First-principles data

Calculations on the (110) face of chromium disulfide (I-42d) (5.4-Å-thick slab) with PBE yield a largest atomic spin magnetic moment of 2.431 μB. Calculations on the (001) face of SrNiO2 (Cmcm) (7.4-Å-thick slab) with HSE06 yield a largest atomic spin magnetic moment of 1.607 μB. With r²SCAN, we obtain for Co-site Mn (site 2 of 3) in Li4Co3OF8 (Cm) (substitution level 1/9) (remark: doubtful) a largest atomic spin magnetic moment of 3.301 μB. Calculations on ReAg2Cl6 (R-3) with rev-vdW-DF2 yield a largest atomic spin magnetic moment of 2.261 μB. Calculations on MnZnAl4Te8 (P1) with PBE yield a largest atomic spin magnetic moment of 4.015 μB. With PBE, we obtain for a neutral vacancy on the Sn sublattice in CdSnF6 (R-3) (32-atom supercell at +1.2% (0001) epitaxial strain) a largest atomic spin magnetic moment of 0.735 μB. Calculations on the (010) face of TaTiO4 (Cmmm) (6.8-Å-thick slab) with vdW-DF-C09 yield a largest atomic spin magnetic moment of 0.745 μB.